Simulation summary

Crystal & Case & Functional & Remark & Result \\
\hline
Si(111), with one H on each top Si atom & etch step (*Si)SiF3 + HCl(g) → *SiH + SiClF3(g) (HCl breaking the last Si-Si back bond), 1.15 nm² cell & transition-state theory on HSE06-D3(BJ)//r²SCAN+rVV10 & r2SCAN+rVV10 missed its lab check on barriers & log10 of the rate of crossing the barrier in s⁻¹ (from the gas at 1 Torr, per free site, 25 °C) -23.6; log10 of the rate of crossing the barrier in s⁻¹ (from the gas at 1 Torr, per free site, 250 °C) -12.4; log10 of the rate of crossing the barrier in s⁻¹ (from the gas at 1 Torr, per free site, 600 °C) -6.4; log10 of the rate constant of crossing the barrier in s⁻¹ (from the adsorbed state, 25 °C) -17.6; log10 of the rate constant of crossing the barrier in s⁻¹ (from the adsorbed state, 250 °C) -5.3 \\
α-cristobalite SiO₂(101) at a hydroxyl coverage of 4.9 nm⁻² (one OH per silanol Si) & reaction O-TaCl4* + H → O-TaCl3* + HCl (ligand's removal by a hydrogen atom; following O-H* + TaCl5 → O-TaCl4* + HCl; the grafted Ta is bonded to one O and one OH of the surface), lateral cell size 1.63 nm² & transition-state theory on HSE06-D3(BJ)//r²SCAN+rVV10 & not checked against measurements & log10 of the rate of crossing the barrier in s⁻¹ (from the gas at 1 Torr, per free site, 100 °C) 3.5; log10 of the rate of crossing the barrier in s⁻¹ (from the gas at 1 Torr, per free site, 200 °C) 3.9; log10 of the rate of crossing the barrier in s⁻¹ (from the gas at 1 Torr, per free site, 300 °C) 4.2; log10 of the rate of crossing the barrier in s⁻¹ (from the gas at 1 Torr, per free site, 400 °C) 4.4 \\